Pt (space group Fm-3m), in shear on (111) along [1-10], other stresses relaxed | r2SCAN meta-GGA (remark: not checked against measurements; a lower, probably false magnetic state was set aside; so low a stress is rough, and there may be a later peak; sensitive to the electronic smearing) | engineering shear strain γ at the ideal shear strength: 4.4 %
cubic InP (space group F-43m), Au on the In site (Au_In), neutral, 2 unpaired electrons, 1e20 defects/cm³ | PBEsol (partly with r2SCAN force constants) + T-matrix and Boltzmann transport (remark: the same calculation in r2SCAN missed its lab check; leaves out scattering by the defect's spin or reorientation; from a small supercell, whose images affect the defect strongly; sensitive to a small gap between the defect's levels) | LTC at 300 K with the defect modelled solely by its mass difference ΔM: 26.2 W m⁻¹ K⁻¹ | lattice thermal conductivity κL at 300 K including only the force-constant perturbation of the defect: 15.7 W m⁻¹ K⁻¹
intermediate species in the vapor-phase oxidative addition Ru(CH2CHCH2)2 + H2 → RuH2(CH2CHCH2)2, singlet, with both the old and the new bonds | ωB97M-V//ωB97X-D3(BJ) (remark: not checked against measurements) | H − H(separated reactants) at 298 K: -67.2 kJ mol⁻¹
amorphous WO3, OH coverage 4.1 nm⁻² (native WOx model), bis(ethylcyclopentadienyl)ruthenium adsorbed on a full inhibitor layer of acetic acid (bound by AcOH + OH* → C2H3O2* + H2O; 3.4 per nm²), less one molecule per cell,, 1.46 nm² cell | transition-state theory on r2SCAN+rVV10 (remark: not checked against measurements; its electronic state is in doubt; one patch of a glass that a learned potential made; with estimated vibrations) | Arrhenius desorption activation energy of the intact molecule at 250 °C: 0.89 eV | log10 of the pre-exponential factor for molecular desorption in s⁻¹ at 250 °C: 18.2 | lg(k_des/s⁻¹), molecular desorption, T = 150 °C: 7.7 | lg(k_des/s⁻¹), molecular desorption, T = 250 °C: 9.7 | lg(k_des/s⁻¹), molecular desorption, T = 350 °C: 11.1
ZrO2(-111) (monoclinic, hydroxylated, bridging OH at 4.5 nm⁻²), Ru atom (bonded to 4 O, and to 2 O of the surface) of intact adsorbed RuO4, coverage 0.75 per nm² | r2SCAN ΔSCF on r2SCAN+rVV10 geometries (remark: its lab check passed, but had no case like this; its calibration, in a metal, may not carry over; a bond of the surface opens; less sure, as electrons probably drifted into a level that the hole pulls down; functionals disagree widely; less sure for a transition metal in a compound) | Ru 3d5/2 binding energy (referenced to the vacuum level of the adsorbate-free surface, calibrated to one measured line): 291.98 eV
H at a (10-12)[1-210] STGB in hcp Ru, interstitial, 2.92 solute atoms per nm² | PBEsol + Landauer transport (remark: the same calculation in r2SCAN missed its lab check on pure metals' clean boundaries) | excess specific resistance relative to the clean boundary: -0.003 fΩ m² | RA product: 0.540 fΩ m² | average reflection probability R: 48.3 % | Landauer conductance per unit cross-sectional area: 0.8940 ×10¹⁵ S/m²
gaseous NiCl, name: nickel monochloride | binary-encounter-Bethe (BEB) theory on Hartree-Fock orbitals with an ωB97M-V threshold (remark: not checked against measurements; its ionization threshold is unsure; Hartree-Fock's electronic state may differ from DFT's; an electronic state is unsure) | total cross section for ionization by electron impact at 10 eV: 0.188 Å² | total cross section for ionization by electron impact at 12 eV: 0.775 Å² | total cross section for ionization by electron impact at 15 eV: 1.89 Å² | total cross section for ionization by electron impact at 20 eV: 3.50 Å² | total cross section for ionization by electron impact at 30 eV: 5.46 Å² | total cross section for ionization by electron impact at 50 eV: 7.06 Å²
NH2(ads) on Si0.5Ge0.5(100)-(2×1)-Cl, with two Cl per dimer, one on each atom, coverage 0.82 per nm², intact | HSE06-D3//r2SCAN+rVV10 (remark: not checked against measurements; distant slab atoms move, so it may depend on the cell's size; one random arrangement of the alloy; at best metastable, as a reacted form is lower in r2SCAN+rVV10; a bond of the surface opens) | energy of adsorption, negative when adsorption is favorable: -2.04 eV
Sn-doped GaAs (F-43m, 6.9×10²⁰ cm⁻³, 3.12% of Ga sites substituted), periodic array of neutral dopants, at the undoped r2SCAN lattice, no spin-orbit coupling | HSE06 on r2SCAN geometries (remark: not checked against measurements) | Fermi level position above the conduction band edge of the undoped host in the rigid-band approximation (RBA) at the same electron count: 0.740 eV | density of states at EF with the host bands unperturbed and EF shifted to give the same electron concentration: 4.4e+21 per eV per cm³
missing O atom with H added, near the boundary of amorphous Al2O3 on amorphous InGaZnO4, 2.0 Å into the amorphous Al2O3 from interface 1 | HISS (remark: one site in one model; shallow levels aren't counted; the passivant doesn't stay bonded at the defect; includes a wider rearrangement of the stack; its depth differs with its charge) | Fermi-level-independent charge state in the band gap of amorphous InGaZnO4: 3 e
NiO (space group R-3m) | RPBE//rev-vdW-DF2 (remark: not checked against measurements; open d shells are described poorly without a U) | free energy of formation at 200 °C from solid nickel and O2 gas at 1 bar, with harmonic phonons: -0.305 eV atom⁻¹ | free energy of formation at 300 °C from solid nickel and O2 gas at 1 bar, with harmonic phonons: -0.262 eV atom⁻¹ | free energy of formation at 400 °C from solid nickel and O2 gas at 1 bar, with harmonic phonons: -0.219 eV atom⁻¹
fragmentation of adsorbed SiBr2N(CH3)2 into N(CH3)2 and SiBr2 adspecies on Si-terminated TiSi2(111), Strukturbericht C54 | optB88-vdW//rev-vdW-DF2 (remark: not checked against measurements) | surface reaction energy ΔE, each adsorbate in its own cell: 0.37 eV